Calculations on Ba2Sr6RhPt in Fm-3m, #225 with DFT (r2SCAN) yield an energy of formation of -0.28 eV per atom.